Computed values

Crystal & System & Functional & Remark & Shortest Fe-Fe distance within the cluster [Å] & Shortest distance to a surface O atom [Å] & Net Bader charge on the cluster [e] & Net Hirshfeld spin moment on the cluster [μB] & Adhesion energy against the free cluster frozen in this shape (positive if bound) [eV] \\
\hline
6-atom iron cluster supported on the bare (10-10) surface of wurtzite ZnO & lowest flat-lying form & r²SCAN+rVV10 & the flat form isn't level & 2.22 & 1.88 & 1.42 & 19.1 & 8.62 \\